First-principles data

At the PBEsol level, a neutral silicon vacancy (V_Si) in CaF2-type CoSi₂ (24-atom supercell) shows a DOS near EF (about ±0.4 eV) of 0.454 states/eV per atom.
At the rev-vdW-DF2 level, a neutral Se vacancy (site 1 of 4) in MoSeTe in P3m1 (36-atom cell) shows an avg. 1NN radial relaxation around the defect (+ outward, − inward) of 0.213 Å and a largest displacement of a host atom of 0.324 Å.
At the WC level, B1 In1 P2 in R3m shows a calculated electronic band gap of 0.00 eV.
According to r²SCAN+D3(BJ), a 2D sheet of alpha-PtO₂ in P3̄m1 (4L) has a harmonic average of the effective mass of holes over crystal directions of 1.915 m0.
According to LDA, a neutral Nb vacancy (site 2 of 2) in Ti4Nb3Al9 in P4/mmm (32-atom cell, from the pure elements) (remark: doubtful: it includes the strain energy of another functional's geometry) has a formation energy E_f of 1.97 eV.
According to r2SCAN, a (001) slab of hafnium molybdenum silicide HfMo₂Si₆ in C222 (film thickness 6.5 Å) has a work function φ of 4.14 eV.
At the HSE06 level, an aluminum substitutional on tin (Al_Sn) in zirconium tin sulfide ZrSnS₄ in P3m1 (1/4 substitution) (remark: doubtful) shows a total spin magnetic moment of the cell of 0.500 μ_B and a largest local magnetic moment (spin contribution) of 0.071 μ_B.
According to HSE06@PBE, a (112̄0) slab of indium aluminum antimonide In₂AlSb₃ in P3m1 (film thickness 4.5 Å) has a calculated lowest direct bandgap of 1.870 eV.
According to PBE, the (010) surface of Si2N2O in Cmc21 (11.1 Å film) has a conduction band minimum below the vacuum level of 3.54 eV.
At the PBE+D3(BJ) level, a 2D sheet of ordered HfSeTe₀.₇₅S₀.₂₅ in P3m1 (2L) (remark: doubtful) shows a work function φ of 4.92 eV.
At the PBE0@PBE level, beta-InGaO₃(100) surface (film thickness 19.1 Å) shows an ionization potential of 8.30 eV.
At the PBEsol level, the strontium zirconium oxide SrZrO₂ in R3m shows a lattice constant a of 3.629 Å, a unit-cell edge length c of 19.68 Å, a density of 4.681 g/cm³, a mean nearest-neighbor separation of 2.130 Å and a smallest interatomic separation of 1.998 Å.
According to PBE, intermetallic Pt₂Ga₃ in P3̄m1 has a DOS near EF (about ±0.2 eV) of 0.228 states/eV per atom.
According to LDA, marcasite FeTe₂(010) surface in Pnnm (film thickness 6.1 Å) (remark: doubtful) has a work function φ of 4.96 eV.
At the PBEsol level, Ge1 Hf1 N8 Si4 in Pm shows a density of 4.826 g/cm³, a mean nearest-neighbor separation of 1.764 Å, a lattice constant a of 7.783 Å, a cell parameter along the b axis of 3.014 Å, a unit-cell edge length c of 7.815 Å and a ∠(a, c) of the conventional cell of 116.8 °.
According to PBE+D3, ordered Mg₀.₈Cd₀.₂O(010) surface in Immm (film thickness 6.6 Å) has a conduction band minimum below the vacuum level of 2.68 eV.
At the r²SCAN+SOC level, the tantalum carbide TaC in F4̄3m shows a DOS near EF (about ±0.2 eV) of 0.323 states/eV per atom and a ⟨vF⟩ of 7.487 10⁵ m/s.
According to revPBE, ordered Hf₀.₅Ti₀.₅S₂(010) surface in Pc (film thickness 18.6 Å) (remark: doubtful: it includes the strain energy of another functional's geometry) has a surface energy per unit area of 0.64 J/m².
At the PBE+D3(BJ) level, a chlorine substitutional on sulfur (Cl_S) (site 5 of 6) in ordered Sb₂S₁.₅Se₁.₅ in Pm (1/12 substitution) shows a lattice constant a of 11.14 Å, a cell parameter along the b axis of 3.935 Å, a unit-cell edge length c of 11.47 Å, an average distance from the dopant site to its 3 nearest neighbors of 2.872 Å and a relative change in volume per atom of 0.332 %.
At the HSE03 level, a (001) slab of rutile (TiO₂) (film thickness 8.8 Å) shows a calculated lowest direct bandgap of 3.842 eV. As measured, bulk TiO2 (rutile, P42/mnm) has a smallest direct gap of 3.2 eV.
At the MACE-MPA-0 (machine-learned potential) level, monoclinic Nb₆C₅(110) surface (film thickness 4.5 Å) shows a surface energy per unit area of 2.39 J/m².
According to HSE06@PBE, wurtzite MgTe(101̄0) surface in P6₃mc (film thickness 4.0 Å) has a calculated electronic band gap of 3.67 eV. In experiments on bulk MgTe (β, wurtzite, P63mc), the band gap is 3.49 eV (direct).
At the r2SCAN level, ordered TiSi₀.₅Ge₀.₅(010) surface in C2/m (film thickness 5.5 Å) shows a work function φ of 4.14 eV.
According to PBE, a (001) slab of tin germanide Sn₄Ge₃ in C2/m (film thickness 18.5 Å) has a DOS near EF (about ±0.2 eV) of 0.492 states/eV per atom.
At the HSE06 level, a 2D sheet of ordered MgBr₀.₅Cl₁.₅ in C2/m (2L) shows a conduction band minimum below the vacuum level of 1.98 eV.
At the PBE level, Pb2TeSe in P4/mmm shows an enthalpy of mixing ΔH_mix from the Fm3̄m end members PbSe and PbTe of 32.49 meV per atom.
According to r²SCAN+rVV10, ordered Na₂Se₂.₅S₀.₅ in Cm has a harmonic average of the effective mass of holes over crystal directions of 1.154 m0 and an enthalpy of mixing ΔH_mix from the Cmc21 end members Na₂S₃ and Na₂Se₃ of 16.46 meV per atom.
At the LDA level, a neutral indium-on-gallium antisite defect (In_Ga) (next to 1 Ga and 3 Se) in ordered In₀.₅Ga₀.₅Se₀.₇₅Te₀.₂₅ in P1 ((100) biaxial strain ε = +1% (indexed on the ordered crystal's axes), 32 atoms per cell, elemental reference states) (remark: doubtful: it includes the strain energy of another functional's geometry) shows a formation energy E_f of -0.10 eV.
According to PBE, the (100) surface of HfO2 in P42/nmc (7.2 Å film) has an ionization potential of 5.94 eV.
At the PBE level, intermetallic LiIn₂ in P3̄m1 shows a heat of formation of -0.16 eV/atom.
At the r2SCAN level, intermetallic RhCo(001) surface in C2/m (film thickness 3.9 Å) shows a work function φ of 4.70 eV.
According to PBE, a neutral silicon-on-germanium antisite defect (Si_Ge) in ordered Si₀.₅Ge₀.₅ in P3̄m1 (36-atom supercell) has an avg. 1NN radial relaxation around the defect (+ outward, − inward) of -0.043 Å and a largest displacement of a host atom of 0.047 Å.